First-principles data

r2SCAN run on Dy2O3 (Ia-3), interstitial Fe (remark: a lower state may be missing; 4f moments left out) finished: Fe site-projected magnetic moment inside the PAW augmentation sphere, defect charge +5 = 2.54 Bohr magnetons, Fe site-projected magnetic moment inside the PAW augmentation sphere, defect charge +3 = 3.85 Bohr magnetons, Fe site-projected magnetic moment inside the PAW augmentation sphere, defect charge +2 = 3.50 Bohr magnetons, Fe site-projected magnetic moment inside the PAW augmentation sphere, defect charge +1 = 2.83 Bohr magnetons, Fe site-projected magnetic moment inside the PAW augmentation sphere, defect charge 0 = 2.24 Bohr magnetons, Fe site-projected magnetic moment inside the PAW augmentation sphere, defect charge -1 = 1.62 Bohr magnetons